Calculated properties

Calculations on bicrystal of bcc Mo with interstitial O at the asymmetric Σ33 33.6° boundary (-2 -13 5)∥(-3 -3 2) (MLIP stability rank 66/90 (rank 1 most stable), solute coverage 0.72 atoms/nm²) with RPBE (remark: not checked against measurements) yield a segregation energy from its most stable site in bulk Mo (negative if bound) of -0.57 eV.